Simulation summary

Compound	Case	Theory	Remark	Mg–O distance for the scissile bond (attacked to departing atom) [Å]	Mg–O distance (attacked atom to the molecule's O) [Å]	Interatomic distance between the reacting molecule's O and the migrating H [Å]	Interatomic distance between the departing O and the migrating H [Å]
amorphous-phase MgSiO3	reaction Mg-O + H2O → Mg-OH + H-O of one molecule with one Mg-O bond, at one 1.97 Å bond picked for a low transition state and for a low product, with the attacked Mg bonded to 4 O, and the leaving O to 1 Si and 2 Mg at angles of 91° and 141° to the bond, in the product	r2SCAN+rVV10	a learned potential made the glass; other bonds change too; the attacked bond doesn't fully break	2.06	1.90	4.03	0.97